CaIn2I4 [C2/m] was studied in EV93, where its orientationally averaged electronic relative permittivity εr,∞ equals 5.268 and its n_avg (long-wavelength limit, mean over directions) equals 2.295.
B7NAs6 [I-4m2] was studied in AK13 (remark: doubtful), where its orientationally averaged electronic relative permittivity εr,∞ equals 8.974 and its n_avg (long-wavelength limit, mean over directions) equals 2.996.